First-principles data

Crystal; Symmetry; Case; Theory; Remark; Result
In2Si2O7; C2/m; -; PBEsol; -; calculated band gap 2.85 eV
TiSi4C5; #156; -; PBEsol; -; mean electron mass 0.55 electron masses
GeSbTe3; #160; -; rVV10; -; density of states within about 0.2 eV of the Fermi level 0.630 states/eV per atom
MgCdZn2Se2S2; #5; -1.5% (001) biaxial strain; PBEsol; -; lowest optical phonon at the zone centre (negative if imaginary) 62.07 cm⁻¹
intermetallic Hf2MnNi; #71; -; MACE-MPA-0 (machine-learned potential); -; highest zone-centre vibration of the computed cell 179.0 cm⁻¹
Rh2Ni2AsP; #99; -; MS-PBEl; doubtful: it includes the strain energy of another functional's geometry; energy of formation -0.54 eV per atom
LuHAt2; #194; -; DSH; -; calculated smallest direct gap 4.190 eV
SrMg2Se3 (strontium magnesium selenide); #71; -; r2SCAN+D3(BJ); -; "lowest optical phonon at the zone centre (negative if imaginary) -40.61 cm⁻¹; mean electronic relative permittivity 5.550; long-wavelength refractive index (mean over directions) 2.356"